{"formula": "gas-phase reaction LaCp3(thf) → LaCp3 + THF", "case": "thf: tetrahydrofuran", "xc": "PBE0-D3(BJ)", "La-O distance to the leaving ligand in the reactant [Å]": 2.631, "total Wiberg-Mayer bond order to the leaving ligand": 0.26, "relaxed force constant of the bond that breaks [N/m]": 49, "Bader charge on the leaving ligand in the reactant [e]": 0.02, "electronic dissociation energy to unrelaxed fragments [kJ/mol]": 86}
{"formula": "gas-phase reaction La(dmap)3 → La(dmap)2 + dmap", "case": "dmap: 1-dimethylamino-2-propoxo", "xc": "PBE0-D3(BJ)", "La-O distance to the leaving ligand in the reactant [Å]": 2.251, "La-N distance to the leaving ligand in the reactant [Å]": 2.832, "total Wiberg-Mayer bond order to the leaving ligand": 0.97, "Bader charge on the leaving ligand in the reactant [e]": -0.73, "electronic dissociation energy to unrelaxed fragments [kJ/mol]": 539}
{"formula": "gas-phase reaction La(OH)3 → La(OH)2 + OH", "xc": "PBE0-D3(BJ)", "La-O distance to the leaving ligand in the reactant [Å]": 2.148, "total Wiberg-Mayer bond order to the leaving ligand": 1.01, "relaxed force constant of the bond that breaks [N/m]": 235, "Bader charge on the leaving ligand in the reactant [e]": -0.74, "electronic dissociation energy to unrelaxed fragments [kJ/mol]": 503}